Calculated properties

When Cs3PmAc2Se6 (C2/m) is calculated with r²SCAN+rVV10, the nearest neighbours (Pm–Se) is 2.98 Å, the nearest neighbours (Ac–Se) is 3.12 Å and the nearest neighbours (Cs–Se) is 3.60 Å.
When rhombohedral cerium niobium oxide (Ce6NbO12) (No. 148) is calculated with r²SCAN+U, the nearest neighbours (Nb–O) is 2.02 Å and the nearest neighbours (Ce–O) is 2.28 Å.
When triclinic C2H8CdN4O8Re2S2 (No. 2) is calculated with r²SCAN+rVV10, the nearest neighbours (N–H) is 1.01 Å, the nearest neighbours (C–N) is 1.32 Å, the nearest neighbours (Re–O) is 1.71 Å, the nearest neighbours (C–S) is 1.73 Å and the nearest neighbours (Cd–O) is 2.31 Å.
We ran r²SCAN on rhombohedral Pr-Co-Ga compound Pr2Co15Ga2 (No. 166) and found that its nearest neighbours (Co–Co) is 2.38 Å, its nearest neighbours (Co–Ga) is 2.55 Å and its nearest neighbours (Pr–Co) is 2.94 Å.
When tetragonal Sr2MgGeN (No. 123) is calculated with r²SCAN, the nearest neighbours (Mg–N) is 2.03 Å, the nearest neighbours (Sr–N) is 2.68 Å and the nearest neighbours (Sr–Ge) is 3.36 Å.
We ran r²SCAN on Y3CBi (Pm-3m) and found that its nearest neighbours (Y–C) is 2.46 Å and its nearest neighbours (Y–Bi) is 3.48 Å.
When rhombohedral magnesium cobalt tungsten oxide (Mg2CoWO6) (No. 146) is calculated with r²SCAN+U, the nearest neighbours (W–O) is 1.87 Å, the nearest neighbours (Mg–O) is 2.00 Å and the nearest neighbours (Co–O) is 2.01 Å.
When tetragonal lithium calcium tin fluoride (Li2CaSnF8) (No. 82) is calculated with r²SCAN, the nearest neighbours (Li–F) is 1.89 Å, the nearest neighbours (Sn–F) is 2.05 Å and the nearest neighbours (Ca–F) is 2.29 Å.